According to r²SCAN, GaZn2Sr [Amm2] has a resistivity times mean free path along worst axis of 21.0 ×10⁻¹⁶ Ω m².